Computed values

Calculations on Sc2NH (R-3m, rhombohedral) with r²SCAN, from the optical spectrum yield a plasma energy of the free electrons of 3.67 eV.
Calculations on Na2AlO2 (R-3m, rhombohedral) (wavelength: 633, thickness: 10) with PBEsol, from the optical spectrum yield a plasma energy of the free electrons of 3.59 eV.
With r²SCAN+rVV10, from the optical spectrum, we obtain for Sc3AuHg2N2 (P-3m1, trigonal) a plasma energy of the free electrons of 3.56 eV.
Calculations on NaBeAs2 (P4/nmm, tetragonal) with r²SCAN+rVV10, from the optical spectrum yield a plasma energy of the free electrons of 6.64 eV.